Simulation summary

According to r2SCAN+rVV10, Sr/Ge co-doped zinc-blende GaN (4.17% Sr and 4.17% Ge, as fractions of cation sites) (stress-free, one quasi-random Ga44Sr2Ge2N48 cell) has a V per cation of 23.22 Å^3.